Task: estimate the r2SCAN result for V3RhIr2 intermetallic in P4/mmm.
Answer: unscreened Drude plasma frequency ħω_p 6.04 eV, unscreened plasma energy (minimum over polarisation directions) 5.23 eV, lowest-energy plasmon 12.15 eV, solar absorptance α_s (opaque) 36 %, visible light transmittance of a 10 nm film 10 % and spectral width of the hyperbolic regime 0.00 eV

Task: estimate the r2SCAN result for hafnium zirconium nitride (Hf5Zr2N2) in C2/m.
Answer: reflectivity (450 nm) 48 %, reflectivity (550 nm) 53 %, reflectivity (633 nm) 56 % and reflectivity (650 nm) 56 %

Task: estimate the r2SCAN result for silver telluride (Ag3Te) in I4/mmm.
Answer: ρλ figure of merit along the worst transport axis 43.1 ×10⁻¹⁶ Ω m²

Task: estimate the r2SCAN result for Hf2Pt9Au in P4/mmm.
Answer: Hf 5d PDOS at E_F (states/eV/Hf atom) 0.20, Pt 5d PDOS at E_F (states/eV/Pt atom) 0.69 and Au 5d PDOS at E_F (states/eV/Au atom) 0.28